First-principles data

rVV10 gives C13H16Ru (P-1, No. 2) (pressurized to 2 GPa) a lowest optical phonon at the zone centre (negative if imaginary) of 50.19 cm⁻¹.
MACE-MPA-0 (machine-learned potential) gives Hg1 Nd1 O1 P1 (R-3m, No. 166) a lowest optical phonon at the zone centre (negative if imaginary) of 33.29 cm⁻¹.
r2SCAN meta-GGA gives Mg3 N3 Nb1 (Cmcm, No. 63) a lowest optical phonon at the zone centre (negative if imaginary) of 21.79 cm⁻¹.
PET-OMat-S (machine-learned potential) predicts that Al3 B1 N5 Sc1 (Cm, No. 8) has a lowest optical phonon at the zone centre (negative if imaginary) of -250.4 cm⁻¹.
MACE-MPA-0 (machine-learned potential) predicts that Ag1 Bi1 C2 Zr4 (P-6m2, No. 187) has a lowest optical phonon at the zone centre (negative if imaginary) of 46.58 cm⁻¹.
rVV10 predicts that Br3 C3 N3 (C2/c, No. 15) has a lowest optical phonon at the zone centre (negative if imaginary) of 13.73 cm⁻¹.
MACE-MPA-0 (machine-learned potential) gives La4SbP2Se (P2/m) a lowest optical phonon at the zone centre (negative if imaginary) of 70.23 cm⁻¹.
PET-OMAD-S (machine-learned potential) predicts that Pb3 Se5 Sn3 Te1 (P4mm, No. 99) has a lowest optical phonon at the zone centre (negative if imaginary) of -44.24 cm⁻¹.